Simulation summary

clean W(100), one impact of a neutral 15 eV He atom, incident along the normal, on a line that passes 1.29 Å from W at the top and 1.64 Å from W at the top, slab at 0 K by r2SCAN molecular dynamics (remark: not checked against measurements; one trajectory, not a mean) => kinetic energy retained by the reflected helium 11.54 eV, final-to-initial energy ratio of scattered He 76.9 %, final polar angle of the scattered He atom relative to the surface normal 38 deg, angle between the incoming and outgoing velocity vectors of the reflected helium 142 deg